First-principles data

trigonal ordered TiS₁.₂₅Se₀.₇₅ (space group No. 156)
functional: optB88-vdW
N(E) within ~0.4 eV of E_F: 0.367 states/eV per atom

tetragonal PbLa₂Cu₂O₆ (space group No. 139)
functional: PBE+D3
N(E) within ~0.4 eV of E_F: 0.188 states/eV per atom